Calculated properties

According to r²SCAN+rVV10 with HSE06 band edges, the TiO$_{2}$(101) [I4$_{1}$/amd]/antifluorite Na$_{2}$Te(110) heterointerface has a valence-band edge of TiO$_{2}$ above that of Na$_{2}$Te of -2.73 eV and a conduction-band edge of TiO$_{2}$ above that of Na$_{2}$Te of -1.86 eV.
According to r²SCAN+rVV10 with HSE06 band edges, the scheelite-type CaWO$_{4}$(112)/monoclinic YNbO$_{4}$(22-1) heterointerface has a valence-band edge of CaWO$_{4}$ above that of YNbO$_{4}$ of -0.539 eV and a conduction-band edge of CaWO$_{4}$ above that of YNbO$_{4}$ of -0.142 eV.
At the r²SCAN+rVV10 with HSE06 band edges level, the rhombohedral RbYS$_{2}$(0001)/orthorhombic PbBi$_{2}$S$_{4}$(100) heterointerface shows a valence-band edge of RbYS$_{2}$ above that of PbBi$_{2}$S$_{4}$ of -0.320 eV and a conduction-band edge of RbYS$_{2}$ above that of PbBi$_{2}$S$_{4}$ of 1.62 eV.
At the r²SCAN+rVV10 with HSE06 band edges level, Fd-3m Si(100) on Cmcm BaZnOS(010) shows a valence-band edge of Si above that of BaZnOS of 1.96 eV and a conduction-band edge of Si above that of BaZnOS of -0.304 eV.
According to r²SCAN+rVV10 with HSE06 band edges, P-31m CaSb2O6(10-11) on P-31m SrSb2O6(10-11) has a valence-band edge of CaSb$_{2}$O$_{6}$ above that of SrSb$_{2}$O$_{6}$ of 0.0954 eV and a conduction-band edge of CaSb$_{2}$O$_{6}$ above that of SrSb$_{2}$O$_{6}$ of 0.0443 eV.
According to r²SCAN+rVV10 with HSE06 band edges, the cubic GaN(110)/trigonal CaMg$_{2}$N$_{2}$(0001) heterointerface has a valence-band edge of GaN above that of CaMg$_{2}$N$_{2}$ of -0.911 eV and a conduction-band edge of GaN above that of CaMg$_{2}$N$_{2}$ of -1.21 eV.
At the r²SCAN+rVV10 with HSE06 band edges level, the cubic CaSe(100)/cubic GeTe(100) heterointerface, coincidence cell 2 shows a valence-band edge of CaSe above that of GeTe of -1.27 eV and a conduction-band edge of CaSe above that of GeTe of 1.29 eV.
At the r²SCAN+rVV10 with HSE06 band edges level, the tetragonal SnO$_{2}$(100)/orthorhombic CaSnO$_{3}$(001) heterointerface shows a valence-band edge of SnO$_{2}$ above that of CaSnO$_{3}$ of 0.444 eV and a conduction-band edge of SnO$_{2}$ above that of CaSnO$_{3}$ of -0.911 eV.
According to r²SCAN+rVV10 with HSE06 band edges, P63/mmc WS2(0001) on Pbam Ca2SnO4(010) has a valence-band edge of WS$_{2}$ above that of Ca$_{2}$SnO$_{4}$ of 0.954 eV and a conduction-band edge of WS$_{2}$ above that of Ca$_{2}$SnO$_{4}$ of -2.02 eV.
At the r²SCAN+rVV10 with HSE06 band edges level, the ferroelectric orthorhombic HfO$_{2}$(110)/orthorhombic BaZnOS(010) heterointerface shows a valence-band edge of HfO$_{2}$ above that of BaZnOS of -2.23 eV and a conduction-band edge of HfO$_{2}$ above that of BaZnOS of 0.434 eV.
In the lab, the interface of GaAs with Al2O3 shows a valence band offset of 3.67 eV (GaAs's edge is the higher, film, HR-XPS core-level) and a conduction band offset of 2.09 eV (Al2O3's edge is the higher, (100) face, ALD film on S-passivated n-GaAs, XPS and energy loss). At the r²SCAN+rVV10 with HSE06 band edges level, R-3c Al2O3(0001) on F-43m GaAs(111)A, fit 2 shows a valence-band edge of Al$_{2}$O$_{3}$ above that of GaAs of -4.23 eV and a conduction-band edge of Al$_{2}$O$_{3}$ above that of GaAs of 2.66 eV.
According to r²SCAN+rVV10 with HSE06 band edges, Pnma YAlO3(001) on R-3m KLaO2(10-14) has a valence-band edge of YAlO$_{3}$ above that of KLaO$_{2}$ of -0.891 eV and a conduction-band edge of YAlO$_{3}$ above that of KLaO$_{2}$ of 1.33 eV.